First-principles data

Compound  Symmetry  System  Functional  Remark  Result
Cs8PdSn7I8O48  P312  -  r2SCANh  -  formation energy -1.07 eV per atom
Ru5Al8(110) surface  I4/mmm  slab: large  DFT-r2SCAN  -  adsorption energy of F by r2SCAN -1.02 eV
ScInGa2N4  Pc  -  DFT-r2SCAN  -  shear modulus 70 GPa; Young's modulus 184 GPa
MgMo9Zn7Al18Ge(100) surface  P1  -  the study of adsorption in HSE06 (starting from r2SCAN's structures)  -  adsorption energy of H by HSE06 -0.80 eV; adsorption energy of N by HSE06 -1.65 eV; adsorption energy of H less that of N by HSE06 0.85 eV
K2Ba5Mg4Mn8As12  P-3m1  -  DFT-HSE06  -  calculated band gap 0.00 eV
Yb3IrC4  C2/m  (40-1) surface  r2SCAN+rVV10  -  surface energy 1.56 J/m²
ZnGeTe2  P3m1  interstitial H  the study of a defect (r2SCAN+rVV10, against HSE06's band edges)  -  defect's formation energy in mid-gap, under the growth that favours it 1.70 eV
Cs16Ag7Bi8InBr48  R-3  -  DFT-HSE06  -  magnetic moment 0.00 μB per atom
Cs2GeCl4  Pnma  -  r2SCAN+rVV10  -  volume 33.6 Å³ per atom
ScAs5O14  P21  -  DFT-r2SCAN  -  volume 14.2 Å³ per atom
BiSbTe3  P2/m  -  optB86b-vdW  -  density 7.03 g/cm³; energy above competing phases 0 meV/atom
Ca2GaTaO6  P21/c  -  DFT-r2SCAN  -  shear modulus 97 GPa; Young's modulus 248 GPa
Hf17Ge18  P21  -  DFT-r2SCAN  -  volume 18.6 Å³ per atom
ZnInPS  R3m  -  r2SCAN+rVV10  -  magnetic moment 0.00 μB per atom
ordered Ta0.2Nb0.8C  Immm  -  DFT-r2SCAN  -  density 9.06 g/cm³; energy above competing phases 11 meV/atom; cohesive energy 7.81 eV/atom; states at Fermi level 0.35 per eV per atom
Ag16Hg7PdGe8S32  P1  -  r2SCANh  -  calculated band gap with spin-orbit coupling 1.58 eV; density 5.50 g/cm³; energy above competing phases 20 meV/atom
Ni2Pt2As5  P-6m2  -  DFT-r2SCAN  -  magnetic moment 0.00 μB per atom
YNi3Cu2(11-21) surface  P6/mmm  spin-paired calculation  DFT-r2SCAN  -  work function 4.19 eV
Li5AlF8  P4332  -  DFT-r2SCAN  -  magnetic moment 0.00 μB per atom
Ti7In2Ga2B8(0001) surface  P-6m2  -  DFT-r2SCAN  -  work function 4.19 eV
SnB3O6  P2  -  DFT-r2SCAN  -  volume 12.1 Å³ per atom
Cu11Cd6Sn5RuSiTe18Se6  P1  -  r2SCAN+rVV10  -  shear modulus 20 GPa; Young's modulus 54 GPa
LiGe3P3  P4/m  -  r2SCAN+rVV10  -  bulk modulus 30 GPa
Ba4CuZn3Si19  R3c  -  DFT-r2SCAN  -  bulk modulus 78 GPa
BaBe2N2  I4/mcm  -  DFT-HSE06  -  calculated least direct gap 2.38 eV; calculated band gap with spin-orbit coupling 2.32 eV
Ba2ZnWO6  Fm-3m  -  DFT-r2SCAN  -  bulk modulus 142 GPa
CsDyTe4  P4/nbm  -  r2SCAN+rVV10  -  volume 36.8 Å³ per atom
Li2Cu2HgZnSn2S8  P-4  -  DFT-r2SCAN  -  bulk modulus 55 GPa
SiBAsO6  C2  (100) surface, against: CdTe  HSE06, as a correction to r2SCAN+rVV10  -  ionisation energy by HSE06 10.78 eV; electron affinity by HSE06 4.30 eV
Sc2Hf2N  P4/mmm  -  DFT-r2SCAN  the magnetic order is undecided  largest atomic moment 0.37 μB; magnetisation 0.00 T; size of the spin polarisation at Fermi level 0.00 %; lead of parallel spins over the best other order -3 meV per magnetic atom
NiFe8Te8  Cmm2  -  DFT-r2SCAN  -  shear modulus 19 GPa; Young's modulus 46 GPa
Li2Fe2O3(001) surface  C2  -  r2SCAN+U+rVV10  -  surface energy 0.70 J/m²